Computed values

1. B2O3 [P1]: r2SCAN+rVV10 mass density 1.45 g/cm3, formation energy with respect to competing phases 71 meV atom⁻¹, cohesive energy 6.74 eV atom⁻¹; vs observed: B2O3 (amorphous): density 1.8 g/cm³ (ambient conditions); B2O3 (phase not stated): cohesive energy 6.18 eV per atom
2. Ag1 F4 Tl1 [#166]: r2SCAN meta-GGA mass density 7.47 g/cm3, formation energy with respect to competing phases 6 meV atom⁻¹, cohesive energy 3.15 eV atom⁻¹